DFT results

Cu4Zn3 (Immm) / r²SCAN / heat of formation -0.09 eV per atom
Zr2Mo3WO16 (P1), +1% biaxial strain in the (001) plane, other dimensions held / HSE06 / theoretical VBM–CBM gap 4.39 eV
orthorhombic MnRhNiIn (Pmmm, no. 47) / LDA / Debye temperature Θ_D from the average sound velocity 376.8 K
trigonal CaPdPO6 (P312, no. 149) / SevenNet-0 (machine-learned potential) / bulk modulus B_0 112 GPa